First-principles data

amorphous Ga-Zn mixed oxide with a molar Ga-to-Zn ratio of 2:1, Ga atom (bonded to 4 O; 2.98 Å from the defect) at interstitial H (charge +1; as a hydroxyl; nearest metals Ga at 2.4 Å, Zn at 2.5 Å, Ga at 2.7 Å, Ga at 2.8 Å and Zn at 2.8 Å)
functional: r²SCAN
remark: not checked against measurements; a learned potential made the glass; without the cell's charged background, about 0.2 eV higher per unit of positive charge; with the core hole its sign may differ
initial-state Ga 1s core-level binding energy shift relative to the Ga average in the defect-free film: 0.13 eV
initial-state Ga 1s core-level binding energy shift relative to the same atom in the defect-free structure: 0.20 eV

Al (Fm-3m), defect pair of manganese and off-center fluorine, each replacing one aluminum atom,, 108-site supercell, pair separation 3.51 Å, lattice-site separation 4.88 Å, 2 common host neighbors, F coordinated by 3 Al
functional: RPBE on rescaled r²SCAN geometries
remark: the same calculation in r2SCAN missed its lab check on indium's pairs in Cu and Ag; takes r2SCAN's k-mesh correction, which is too large for this functional; may include binding to the vacancy beside F; may not be converged with the k-mesh
binding energy Eb (positive values indicate an attractive interaction): 0.074 eV

an isolated pair of neutral V and Ag atoms, lowest electronic state found, head-on collision, by centre-of-mass energy
functional: scalar-relativistic MP2
remark: not checked against measurements; less sure, as one determinant describes the pair poorly
closest-approach distance at 1 eV: 1.918 Å
closest-approach distance at 3 eV: 1.790 Å

Au (Fm-3m), freestanding 1.24-nm-thick (100)-oriented thin film, 6-atomic-layer film with current flowing along [001] at 300 K
functional: PBEsol + non-self-consistent spin-orbit coupling on rescaled r²SCAN geometries
remark: not checked against measurements
Sharvin conductance per width GSh/W at a Fermi-level offset of -0.2 eV: 12.6 G₀/nm
Sharvin conductance per width GSh/W at a Fermi-level offset of -0.1 eV: 12.5 G₀/nm
Sharvin conductance per width GSh/W at a Fermi-level offset of +0.1 eV: 12.3 G₀/nm
Sharvin conductance per width GSh/W at a Fermi-level offset of +0.2 eV: 13.1 G₀/nm

interstitial H in amorphous In-Zn oxide (In:Zn = 1:1), 162-atom sample no. 5
functional: HSE
remark: a learned potential made the glass; the activation energy is too high, to judge by measurements
minimax barrier for long-range diffusion starting at the lowest-energy site, charge state +1: 1.38 eV

SnPd2Li (Fm-3m), (111)-oriented single crystal, current direction [10-1], completely diffuse boundary scattering at the surfaces
functional: r²SCAN + a Boltzmann size-effect model
remark: not checked against measurements; its bulk resistivity comes from a calculation that missed its lab check; the phonons aren't converged; the lattice has imaginary phonons at 295 K in one or more functionals
electrical resistivity at T = 295 K for a square cross-section interconnect line with 5 nm width: 27.0 μΩ·cm
electrical resistivity at T = 295 K for a square cross-section interconnect line with 10 nm width: 18.1 μΩ·cm
electrical resistivity at T = 295 K for a square cross-section interconnect line with 20 nm width: 13.5 μΩ·cm

the aqueous cleavage of the Si-O bond of Si(OSiH3)2(NH2)-OSiH3 (a cluster model of silicon oxynitride) by HF with H3O⁺, 3 further explicit waters, etchant at 1 mol/L, its parts already together, associative path
functional: LC-ωPBE-D3(BJ)/SMD//B3LYP-D4
remark: this method missed its lab check; the change with temperature is unreliable; probably overstates the barrier, as another protonated group would leave first
log10(k_Eyring/s⁻¹) per bond at 80 °C with 1 mol/L pre-associated etchant: 6.8

InGaZnO4 (R3m) with Ge on 25% of the Ga sites (3.1×10²¹ cm⁻³), crystal with Ga and Zn in separate layers, periodic array of neutral dopants, at the undoped r2SCAN lattice, no spin-orbit coupling
functional: LAK on r²SCAN geometries
remark: the same calculation in HSE06 missed its lab check
electron Drude effective mass: 0.644 m0
unscreened plasma frequency: 2.56 eV